Computed values

crystal & symmetry & system & theory & remark & formation energy [eV] \\
\hline
HfCoPtIn & #160 & neutral Co vacancy, supercell size: 32 atoms, reference: pure elements & HSE06 hybrid DFT & doubtful: it includes the strain energy of another functional's geometry & 0.5 \\